At the PET-MAD, by classical dynamics level, CsPbBiF6 (P21/m) (element: F, temperature: 800, vacancies: 0) shows a log₁₀ of the fluorine tracer diffusion coefficient D* (or its upper limit) in the pristine crystal at 800 K, from MD with a universal interatomic potential of -4.85 cm²/s, a universal-MLIP MD log₁₀(σ) for F ion conduction in the defect-free lattice at T = 800 K (value or upper bound) of 0.03 S/cm and an E$_{a}$ for F diffusion (perfect crystal, uMLIP-MD) of 0.22 eV. According to PET-MAD, by classical dynamics, PbCsF$_{3}$ (#161) (element: F, temperature: 800, vacancies: 0) has a log₁₀ of the fluorine tracer diffusion coefficient D* (or its upper limit) in the pristine crystal at 800 K, from MD with a universal interatomic potential of -7.45 cm²/s, a universal-MLIP MD log₁₀(σ) for F ion conduction in the defect-free lattice at T = 800 K (value or upper bound) of -2.58 S/cm and an E$_{a}$ for F diffusion (perfect crystal, uMLIP-MD) of 1.08 eV. At the PET-MAD, by classical dynamics level, HgSrBaF$_{6}$ (#156) (element: F, temperature: 800, vacancies: 0) shows a log₁₀ of the fluorine tracer diffusion coefficient D* (or its upper limit) in the pristine crystal at 800 K, from MD with a universal interatomic potential of -5.29 cm²/s, a universal-MLIP MD log₁₀(σ) for F ion conduction in the defect-free lattice at T = 800 K (value or upper bound) of -0.16 S/cm and an E$_{a}$ for F diffusion (perfect crystal, uMLIP-MD) of 0.40 eV.